DFT results

SnNb2O6 (space group C2/c) | r2SCAN meta-GGA | shear modulus 58.8 GPa | Young's modulus 150 GPa | Poisson ratio 0.28 | density 5.67 g/cm³ | hydrostatic bulk modulus 107 GPa | universal anisotropy index 0.52
YIrIn₂ (space group Cmcm) | r2SCAN meta-GGA | shear modulus 34.7 GPa | Young's modulus 93.7 GPa | Poisson ratio 0.35 | density 9.71 g/cm³ | hydrostatic bulk modulus 103 GPa | universal anisotropy index 1.7
SrLa₂SnO (space group P4/mmm) | r2SCAN+rVV10 | shear modulus 38.4 GPa | Young's modulus 96.9 GPa | Poisson ratio 0.26 | density 6.42 g/cm³ | hydrostatic bulk modulus 67.3 GPa | universal anisotropy index 0.09
C₇H₅CuN₅O₃ (space group P-1) | r2SCAN+rVV10 | shear modulus 8.8 GPa | Young's modulus 22.9 GPa | Poisson ratio 0.30 | density 2.07 g/cm³ | hydrostatic bulk modulus 13.9 GPa | universal anisotropy index 7.5